First-principles data

Calculations on FeV2O6 in C2/c with r2SCAN+U and HSE06 yield a static εr of 9.0.
Calculations on TiSnO4 in I-4m2 with r2SCAN yield a static εr of 52.9.
Calculations on InGeMoO6 in P4_2nm with r2SCAN+U and HSE06 yield a static εr of 31.1.
With r2SCAN+U+rVV10 and HSE06, we obtain for Co(HSeO3)2·2H2O in P2_1/c a static εr of 5.7.
Calculations on LiNd2HO3 in Immm with r2SCAN yield a static εr of 24.5.
With PBEsol+U, we obtain for Sr3MgIrO6 in R-3c a static εr of 14.6.
Calculations on SrS4O13 in C2/c with r2SCAN yield a static εr of 7.0.
With r2SCAN and PBEsol+U, we obtain for UFe4P12 in Im-3 a static εr of 34.3.
With r2SCAN+U and HSE06, we obtain for Sr6MnO8 in Fm-3m a static εr of 14.3.
Calculations on CH3LaO7S in P4_3 with r2SCAN and r2SCAN+rVV10 yield a static εr of 8.4.
Calculations on CaMnTeO6 in P-31c with r2SCAN+U and HSE06 yield a static εr of 10.4.
Calculations on CaSnTeO6 in P-31c with r2SCAN yield a static εr of 9.0.
With r2SCAN and PBEsol+U, we obtain for Cu4MnSi2S7 in C2 a static εr of 10.1.
Calculations on γ-Ca2SiO4 in Pnma with r2SCAN yield a static εr of 7.6.
With r2SCAN, we obtain for Cs3IO5 in Cmcm a static εr of 8.5.
With r2SCAN and r2SCAN+rVV10, we obtain for La3YS6 in R-3 a static εr of 13.0.